Calculated properties

crystal & symmetry & system & theory & result \\
\hline
tetragonal FePtPd$_2$Ni$_4$ & P4mm & neutral Pd-site vacancy, 32-atom supercell, referenced to the pure elements & DFT (r2SCAN) & defect formation enthalpy ΔH$_f$ 1.34 eV \\
monoclinic Bi$_2$Sb$_2$Se$_3$Te$_3$ & Cm & sheet, 1L & HSE06@PBE & calculated minimum vertical band gap 1.501 eV \\